| Formula | Symmetry | Method | Remark | ρ(300 K) [μΩ-cm] |
|---|---|---|---|---|
| V2Pd | #227 | GGA-PBEsol | doubtful | 67.6 |
| AgCu4In | F-43m | GGA-PBEsol | - | 7.9 |